Simulation summary

In the lab, unstrained HgSe (sphalerite, F-43m) shows an electron mass of 0.029 m_e.
Task: estimate the r2SCAN+D3(BJ) result for cinnabar-type mercury selenide (P3221, trigonal) (applied [11-20]–[1-100] shear of +1.2%).
Answer: electron effective mass m* 0.60 m_e

In experiments on unstrained As2Te3 (C2/m), the electron mass is 0.36 m_e (300 K).
Q: What does rev-vdW-DF2 give for alpha-arsenic telluride (C2/m, monoclinic) (applied [001]–[010] shear of +4.5%) (remark: doubtful: the gap is so narrow that the bands may be inverted)?
A: The electron effective mass m* is 0.17 m_e.

Q: What does SCAN give for scheelite LuNbO4 (I41/a) (+2.4% biaxial strain in the (001) plane)?
A: The electron effective mass m* is 2.11 m_e.

Task: estimate the TASK result for AlB2LuO6 (R-3, rhombohedral).
Answer: electron effective mass m* 1.37 m_e

Task: estimate the HSE06+D3 result for zirconium trisulfide (P21/m, monoclinic).
Answer: electron effective mass m* 0.71 m_e

Q: What does r2SCAN+rVV10 give for CaCl4Pb (C2/m, monoclinic)?
A: The electron effective mass m* is 0.95 m_e.

Task: estimate the GGA-PBEsol result for MgCd2Zn4Te7 (R3m) (+1.5% biaxial strain in the (0001) plane).
Answer: electron effective mass m* 0.08 m_e

Q: What does r2SCAN+rVV10 give for N4Pb2TiZr (P4mm, tetragonal) (remark: doubtful)?
A: The electron effective mass m* is 0.39 m_e.